{"formula": "RhPdZnAl", "sg": "P4mm", "case": "(110) surface, 6.4 Å film", "xc": "LDA", "N(E) within ~0.2 eV of EF [states/eV per atom]": 0.390}
{"formula": "WTi₂VC₄", "sg": "R3m, no. 160", "case": "(11-20) slab, 7.5-Å-thick slab", "xc": "PBEsol", "N(E) within ~0.2 eV of EF [states/eV per atom]": 0.410}
{"formula": "ZrCu₃", "sg": "P6₃/mmc, no. 194", "case": "(0001) slab, 10.4-Å-thick slab", "xc": "MS0", "N(E) within ~0.2 eV of EF [states/eV per atom]": 0.712}
{"formula": "SrNiIn4", "sg": "Cmcm", "case": "(110) surface, 12.9 Å film", "xc": "SOGGA", "N(E) within ~0.2 eV of EF [states/eV per atom]": 0.462}
{"formula": "CaPdNiP2", "case": "(100) film, about 8 Å thick, with La for the outermost Ca", "xc": "HISS+SOC", "N(E) within ~0.2 eV of EF [states/eV per atom]": 0.221}
{"formula": "ZrCoSi", "sg": "Pnma, no. 62", "case": "(100) slab, 9.6-Å-thick slab", "xc": "PBEsol", "N(E) within ~0.2 eV of EF [states/eV per atom]": 0.718}
{"formula": "Y₃Pt₂Ni", "sg": "P2₁/m, no. 11", "case": "(010) slab, 8.7-Å-thick slab", "xc": "PBEsol", "N(E) within ~0.2 eV of EF [states/eV per atom]": 0.675}
{"formula": "TiMoSe₄", "sg": "Cm, no. 8", "case": "free-standing 2D crystal, 2 ML", "xc": "rVV10", "N(E) within ~0.2 eV of EF [states/eV per atom]": 0.631}